Computed values

Within r²SCAN molecular dynamics, one impact of a neutral 8 eV He atom on clean (100)-oriented tungsten surface (incident along the normal, on a line that passes 1.46 Å from W at the top and 1.59 Å from W at the top, slab at 0 K) (remark: not checked against measurements; one trajectory, not a mean) is found to have a reflected He kinetic energy of 7.19 eV, a reflected He energy as a percentage of its incident energy of 89.9 %, a θ_out of reflected He w.r.t. the surface normal of 29 degrees and a scattering angle θ of reflected helium (from the direction of incidence) of 151 degrees.